We ran band alignment in G0W0 (on r²SCAN's bands) on the (101) surface of BaK7SbTe3 (space group #71) and found that its ionisation energy by G0W0 is 3.48 eV.